{"compound": "monoclinic Si2CGe", "space_group": "Cm, No. 8", "method": "PBE", "density of states within about 0.4 eV of the Fermi level [states/eV per atom]": 0.120}